First-principles data

amorphous GeSe network, one N2 molecule, at one cell's bottleneck, in a ring of 8 Ge and 5 Se atoms, centred 2.01 Å from the nearest atom of the undisturbed glass, closest contact N to Se 2.78 Å by r2SCAN on r2SCAN+rVV10 geometries (remark: not checked against measurements; a learned potential made the glass; the barrier is only a lower bound for its path; a lower path may be missing; the top is approximate, as no saddle converged) → permeation barrier (highest point on the lowest-barrier path through the glass, relative to the free gas) 1.73 eV, percolation barrier for diffusion through the glass, measured from the deepest site 1.69 eV